{"formula": "amorphous HfO2 surface with an OH density of 6.7 nm⁻²", "case": "reaction O-[C3H9Si]* + HfCp2Cl2 → O-Hf(C5H5)2Cl* + [C3H9Si]Cl (HfCp2Cl2 = dichlorobis(cyclopentadienyl)hafnium) at a full inhibitor layer of (dimethylamino)trimethylsilane (bound by SiMe3(NMe2) + H* → SiC3H9* + C2H7N; 2.5 per nm²), 1.19 nm² supercell, gas pressure 10 Pa", "xc": "transition-state theory on rev-vdW-DF2//r²SCAN+rVV10", "remark": "not checked against measurements; a higher saddle may lie on the way; an unconfirmed saddle; one patch of a glass that a learned potential made; with estimated vibrations", "log10(net TOF / s⁻¹) at 150 °C, without competing reactions": -34.4, "log10(net TOF / s⁻¹) at 250 °C, without competing reactions": -27.9, "log10(net TOF / s⁻¹) at 350 °C, without competing reactions": -23.5}
{"formula": "amorphous SiO2 with 4.1 OH per nm²", "case": "reaction [CH3O3S]* + Ru(tmm)(CO)3 → [CH3O3S]Ru(tmm)(CO)2* + CO (Ru(tmm)(CO)3 = tricarbonyl(trimethylenemethane)ruthenium) at a full inhibitor layer of methanesulfonic acid (bound by MeSO3H + OH* → CH3SO3* + H2O; 3.4 per nm²), less one molecule per cell,, 1.45 nm² cell, gas at 10 Pa", "xc": "transition-state theory on optB88-vdW//r²SCAN+rVV10", "remark": "not checked against measurements; an unconfirmed saddle; one patch of a glass that a learned potential made; the slab has a lower form; with estimated vibrations", "log10(net TOF / s⁻¹) at 150 °C, without competing reactions": -13.3, "log10(net TOF / s⁻¹) at 250 °C, without competing reactions": -11.1, "log10(net TOF / s⁻¹) at 350 °C, without competing reactions": -9.6}
{"formula": "pristine W(110)", "case": "reaction Ru(EtCp)2 → C14H17Ru* + H* (by C-H scission; Ru(EtCp)2 = bis(ethylcyclopentadienyl)ruthenium) at a full inhibitor layer of acetic acid (bound by AcOH → C2H3O2* + ½ H2; 7.4 per nm²), 1.48 nm² supercell, gas pressure 10 Pa", "xc": "transition-state theory on r²SCAN+rVV10", "remark": "not checked against measurements; from a constrained structure, not a true saddle; the final products' energy is unknown; the inhibitors move aside, over an unknown barrier; with estimated vibrations", "log10(net TOF / s⁻¹) at 150 °C, without competing reactions": -35.7, "log10(net TOF / s⁻¹) at 250 °C, without competing reactions": -29.2, "log10(net TOF / s⁻¹) at 350 °C, without competing reactions": -24.8}
{"formula": "NH2/NH-terminated amorphous Si3N4 (4.3 NH2/nm², 4.3 NH/nm²)", "case": "reaction N-H* + Hf(NMe2)4 → N-Hf(NMe2)3* + HNMe2 (Hf(NMe2)4 = tetrakis(dimethylamido)hafnium) at a full inhibitor layer of 2,2,6,6-tetramethyl-3,5-heptanedione (enol) (bound by Hthd + NH2* → C11H19O2* + NH3; 1.7 per nm²), 1.16 nm² supercell, gas pressure 10 Pa", "xc": "transition-state theory on r²SCAN+rVV10", "remark": "not checked against measurements; from a constrained structure, not a true saddle; its edge-sharing tetrahedra may be unusually reactive; one patch of a glass that a learned potential made; the final products' energy is unknown; the slab has a lower form; with estimated vibrations", "log10(net TOF / s⁻¹) at 150 °C, without competing reactions": -71.9, "log10(net TOF / s⁻¹) at 250 °C, without competing reactions": -59.5, "log10(net TOF / s⁻¹) at 350 °C, without competing reactions": -51.0}
{"formula": "pristine Ru(0001)", "case": "reaction [C3H7O]* + HfCl4 → Cl* + [C3H7O]HfCl3 at a full inhibitor layer of isopropanol (bound by iPrOH → C3H7O* + ½ H2; 3.8 per nm²), 1.57 nm² supercell, gas pressure 10 Pa", "xc": "transition-state theory on rev-vdW-DF2//r²SCAN+rVV10", "remark": "not checked against measurements; from a constrained structure, not a true saddle; the separated products may be too high; the top may be a constrained point on the way into the layer; with estimated vibrations", "log10(net TOF / s⁻¹) at 150 °C, without competing reactions": -5.8, "log10(net TOF / s⁻¹) at 250 °C, without competing reactions": -4.8, "log10(net TOF / s⁻¹) at 350 °C, without competing reactions": -4.1}
{"formula": "amorphous Al2O3 surface with an OH density of 7.2 nm⁻²", "case": "reaction [C4H9O3P]H* + MoO2Cl2 → [C4H9O3P]MoOCl2(OH)* at a full inhibitor layer of butylphosphonic acid (bound by BuPO3H2 + OH* → PC4H10O3* + H2O; 5.4 per nm²), 1.11 nm² supercell, gas pressure 10 Pa", "xc": "transition-state theory on HSE06-D3(BJ)//r²SCAN+rVV10", "remark": "not checked against measurements; an unconfirmed saddle; one patch of a glass that a learned potential made; the product can fall back, so it assumes a further step that takes 1 s; the reference layer relaxed to a lower form; the slab has a lower form; with estimated vibrations", "log10(net TOF / s⁻¹) at 250 °C, without competing reactions": -14.0, "log10(net TOF / s⁻¹) at 400 °C, without competing reactions": -13.9, "log10(net TOF / s⁻¹) at 550 °C, without competing reactions": -13.8}
{"formula": "pristine Mo(110)", "case": "reaction EtSH → C2H5S* + H* (by C-H scission; EtSH = ethanethiol), 1.12 nm² supercell, gas pressure 10 Pa", "xc": "transition-state theory on optB88-vdW//r²SCAN+rVV10", "remark": "r2SCAN+rVV10 missed its lab check on sticking probabilities; assumes that the H is carried off; with estimated vibrations", "log10(net TOF / s⁻¹) at 150 °C, without competing reactions": 4.3, "log10(net TOF / s⁻¹) at 250 °C, without competing reactions": 4.5, "log10(net TOF / s⁻¹) at 350 °C, without competing reactions": 4.4, "log10(net TOF / s⁻¹) at 450 °C, without competing reactions": 4.4}
{"formula": "TiN(111) terminated by a full O overlayer where the next N plane would sit, with one H per three O", "case": "reaction O-H* + HfCp2Cl2 → O-Hf(C5H5)2Cl* + HCl (HfCp2Cl2 = dichlorobis(cyclopentadienyl)hafnium), 0.93 nm² supercell, gas pressure 10 Pa", "xc": "transition-state theory on r²SCAN+rVV10", "remark": "this method missed its lab check on sticking probabilities; a lower path may exist", "log10(net TOF / s⁻¹) at 150 °C, without competing reactions": -7.8, "log10(net TOF / s⁻¹) at 250 °C, without competing reactions": -6.8, "log10(net TOF / s⁻¹) at 350 °C, without competing reactions": -6.1, "log10(net TOF / s⁻¹) at 450 °C, without competing reactions": -5.7}